Simulation summary

With RPBE//rev-vdW-DF2, we obtain for the formation of NO* and N* from N<sub>2</sub>O* on the Rh(111) slab with EtCp preadsorbed at a surface density of 1.9 nm⁻² (1.57 nm² cell) an E<sub>a</sub> of the reverse step, with the products adsorbed apart as the reference of 1.84 eV and a TS energy vs. gas-phase reactant of 0.44 eV.

Calculations on an ordered monolayer of the thiol C11H22S (R-SH → RS* + ½ H2, R = undec-10-enyl) on bare Co(0001) (4.76 molecules per nm², 1 per cell) with rev-vdW-DF2 (remark: this kind of calculation missed its lab check; such changes were mostly too negative) yield a coating-induced work function change of -1.49 eV.

Calculations on the etch step (*Ge)2(*GeCl)GeCl + HF(g) → (*Ge)2GeClF + *GeHCl (HF breaking the Ge-Ge dimer bond) on germanium (100) surface in the 2×1 reconstruction with one chlorine atom at each end of every dimer (1.28 nm² cell) with transition-state theory on HSE06-D3(BJ)//r²SCAN+rVV10 with a ωB97M-V cluster correction (remark: r2SCAN+rVV10 missed its lab check on barriers) yield a log10 of the forward rate constant (s⁻¹) at 25 °C, starting from the adsorbed reactant of -14.3 and a log10 of the forward rate constant (s⁻¹) at 250 °C, starting from the adsorbed reactant of -2.8.

With HSE06, we obtain for an O vacancy near the interface of GeO2 on Ge(111) (4.7 Å into the amorphous GeO2 from interface 1, at a site bonded to 2 Ge) (remark: one site in one model; one charge is only metastable; this method missed its lab check) an E(+2/+1) − E<sub>V</sub>, with E<sub>V</sub> of Ge of -0.18 eV, a separation of the Ge conduction-band bottom from the +2/+1 charge-state transition level, E<sub>CBM</sub> − ε of 0.84 eV, a +2/+1 CTL referenced to the VBM of amorphous GeO<sub>2</sub> of 3.26 eV, a trap depth below the conduction band of amorphous GeO<sub>2</sub>, +2/+1 transition of 1.93 eV, an E(+2/0) − E<sub>V</sub>, with E<sub>V</sub> of Ge of -0.91 eV and a separation of the Ge conduction-band bottom from the +2/0 charge-state transition level, E<sub>CBM</sub> − ε of 1.58 eV.

With r²SCAN with semicore states, we obtain for an In atom (bonded to 6 O at 2.07 to 2.30 Å) in amorphous In-Zn oxide (In:Zn = 2:1) (defect-free, quenched sample 6) (remark: such values missed their lab check, which had only other elements; a learned potential made the glass; the sign means little, as η is near 1) a ¹¹⁵In NQCC (C_Q) of -152 MHz.

With optB88-vdW//rev-vdW-DF2, we obtain for the reaction AlH(iPr-amd)* → Al(iPr-amd)* + H* on Al/Cu-terminated θ-CuAl2(101) (iPr-amd: N,N'-diisopropylacetamidinate) (remark: this method puts whole depositions too far uphill) a reaction energy at infinite separation of the adsorbed species of 0.05 eV.

Calculations on an O atom (bonded to 1 In and 2 Ga; 3.55 Å from the defect) at interstitial H (charge +1; as a hydroxyl; nearest metals Ga at 2.3 Å, Zn at 2.5 Å, Ga at 2.7 Å, In at 2.7 Å and Ga at 3.0 Å) in amorphous phase of In-Ga-Zn-O with 3:2:1 cation stoichiometry with LAK on r²SCAN geometries (remark: such values missed their lab check; a learned potential made the glass) yield a ¹⁷O C_Q of 4.93 MHz.

Calculations on amorphous Ru<sub>70</sub>Ta<sub>30</sub> with one added Be atom (relaxed from the largest voids, mean over sites) with r2SCAN (remark: not checked against measurements; a learned potential made the glass; some hops end in hardly any well) yield a solution energy at the saddle point of the lowest-barrier hop, relative to bulk Be of 0.68 eV.

Calculations on the bimolecular gas-phase exchange ReF<sub>6</sub> + SiH<sub>2</sub>I<sub>2</sub> → ReF<sub>5</sub>I + SiH<sub>2</sub>FI with r²SCAN-D4//ωB97X-D3(BJ) (remark: not checked against measurements; strong spin-orbit coupling is left out) yield an enthalpy of reaction at 298 K of -46.1 kJ mol⁻¹.

With rev-vdW-DF2, we obtain for Ti_Al in NiAl(100) (Al-terminated, top-plane site) a Δz of Ti from the topmost clean-surface atoms (positive outward) of 0.27 angstrom, a shift of Ti from its lattice site of 0.27 angstrom, a distance from the titanium atom to its nearest nickel neighbor of 2.58 angstrom, a distance from the titanium atom to its nearest aluminum neighbor of 2.88 angstrom, a Ti Bader charge of 1.04 e and a max. host atom displacement of 0.05 angstrom.

With G0W0@ωB97X-D3(BJ)//ωB97X-D3(BJ), we obtain for gaseous Ir(MeCp)(CO)2 (name: dicarbonyl(methylcyclopentadienyl)iridium) (remark: not checked against measurements) a binding energy of occupied level 25, counted from the highest, with levels of like energy grouped of 23.2 eV, a binding energy of occupied level 26, counted from the highest, with levels of like energy grouped of 24.4 eV, a binding energy of occupied level 27, counted from the highest, with levels of like energy grouped of 27.7 eV and a binding energy of occupied level 28, counted from the highest, with levels of like energy grouped of 33.9 eV.

With r²SCAN+rVV10 on rev-vdW-DF2 geometries, we obtain for an ordered monolayer of the phosphonic acid C11H25O3P (R-PO(OH)2 → RPO3H* + ½ H2, R = undecyl) on adsorbate-free Pt(111) surface (3.75 molecules per nm², 1 per cell) (remark: this kind of calculation missed its lab check; such changes were mostly too negative) a coating-induced work function change of -1.68 eV.

With HSE06 on r²SCAN+rVV10 geometries, we obtain for Mg-substituted polar orthorhombic ZrO<sub>2</sub> with Mg on 3.12% of cation sites, having compensating vacancies on 1.56% and uncompensated vacancies on 1.56% of its O sites (stress-free, one quasi-random Zr31MgO62 cell, uniform polarization reversal with the polar and spacer layers swapping roles) (remark: not checked against measurements) an energy barrier to polarisation reversal, ΔE<sub>b</sub> of 38.3 meV per formula unit.

Calculations on a Zn atom (with a share of the trapped electrons; neighbours O at 1.98, 2.02 and 2.10 Å; nearest metal In at 2.72 Å; 4.08 Å from the defect) at interstitial H (charge -1; as a hydroxyl; nearest metals Zn at 2.5 Å, Zn at 2.6 Å, Zn at 2.7 Å, In at 2.9 Å and Zn at 3.2 Å) in amorphous ternary oxide containing indium and zinc in a mole ratio of 1 to 1 with LAK on r²SCAN geometries (remark: such values missed their lab check; a learned potential made the glass; it may ionize in a larger cell; metals trap two of the electrons, and in HSE06 such forms are almost never as stable as charge +1) yield a zinc-67 quadrupolar coupling C_Q of 16.2 MHz and a quadrupole asymmetry parameter η of 0.26.

With PBEsol, we obtain for Zn randomly substituted for Ir in Ir [Fm-3m, No. 225] (5.8 per 100 lattice sites) a shortest Zn–Zn distance of 2.68 angstrom, a smallest separation between any zinc atom and its nearest iridium neighbour of 2.69 angstrom and a shortest Ir–Ir distance of 2.66 angstrom.

Calculations on the recoil ejection of H from the surface of β-Si<sub>3</sub>N<sub>4</sub>(0001) with 6.0 F per nm² and 6.0 NH per nm² (kick 50° from the outward normal at a random open azimuth to the H atom, which has 1 H-N bond to the surface and lies 0.45 Å below the highest atom, 1.50 nm² cell at 0 K, one trajectory after a recoil of 7.674 eV) with r²SCAN molecular dynamics yield a ΔPE at 2.5 fs of 2.46 eV, a ΔPE at 14.07 fs of 5.30 eV, a ΔPE at 23.62 fs of 6.07 eV, a ΔPE at 29.57 fs of 5.96 eV, a ΔPE at 34.5 fs of 5.89 eV and a ΔPE at 39.26 fs of 5.69 eV.